{"compound": "an isolated pair of neutral Ta and Hg atoms", "system": "lowest electronic state found", "method": "scalar-relativistic r2SCAN", "HOMO eigenvalue at an interatomic distance of 1 Å [eV]": -4.61, "HOMO eigenvalue at an interatomic distance of 1.1 Å [eV]": -4.82, "HOMO eigenvalue at an interatomic distance of 1.2 Å [eV]": -5.04, "HOMO eigenvalue at an interatomic distance of 1.3 Å [eV]": -4.95, "HOMO eigenvalue at an interatomic distance of 1.4 Å [eV]": -4.62, "HOMO eigenvalue at an interatomic distance of 1.5 Å [eV]": -4.35}